Simulation summary

transition-state theory with Eckart tunneling on r2SCAN-D4//ωB97X-D3(BJ) predicts that the homogeneous gas reaction in which WH2F4 and SiH4 swap ligands to yield WH3F3 and SiH3F (remark: not checked against measurements; a structure keeps a stray imaginary mode) has a log10 of the rate constant in cm³ molecule⁻¹ s⁻¹ (100 °C, high-pressure limit) of -16.8, a log10 of the rate constant in cm³ molecule⁻¹ s⁻¹ (200 °C, high-pressure limit) of -16.1, a log10 of the rate constant in cm³ molecule⁻¹ s⁻¹ (300 °C, high-pressure limit) of -15.6 and a log10 of the rate constant in cm³ molecule⁻¹ s⁻¹ (400 °C, high-pressure limit) of -15.2. HSE06 hybrid DFT predicts that a defect pair of a native O interstitial and a Cl substitutional on O (O_i–Cl_O) in monoclinic zirconium(IV) oxide (charge -2, spin 1/2, on the O site with 3 Zr at a mean 2.09 Å, about C1 symmetry, nucleus: O with 3 Zr at 2.10 to 2.19 Å and 1 O at 2.37 Å, part of the defect, 3.4 Å from the atom with the most spin) has a principal ¹⁷O hyperfine value (smallest in size) of -2.35 MHz, a principal ¹⁷O hyperfine value (middle in size) of -2.47 MHz, a principal ¹⁷O hyperfine value (largest in size) of -5.04 MHz and a core-polarization part of the isotropic ¹⁷O hyperfine coupling of 0.50 MHz. TASK on r2SCAN geometries predicts that GaP (F-43m) with a substitutional zinc concentration of 1.5×10²¹ cm⁻³ (6.25% of the gallium sublattice) (periodic charge-neutral doping, pristine r2SCAN lattice constants, SOC not included) (remark: the same calculation in HSE06 missed its lab check) has an optical effective mass (undoped host with as many holes in rigid bands) of 0.461 m_e and a unscreened plasma energy (undoped host with as many holes in rigid bands) of 2.15 eV. PBE0-D3(BJ) on r2SCAN+rVV10 geometries predicts that the reaction Ge-O + HCl → Ge-Cl + H-O of one molecule with one Ge-O bond in GeO2 in the amorphous state (lowest among the bonds of this kind examined) (remark: barely checked against measurements; a learned potential made the glass; probably about 0.2 eV too low, to judge by coupled cluster on molecules; a higher saddle may lie on the way) has a transition-state energy (relative to the free gas and the empty glass) of 0.12 eV.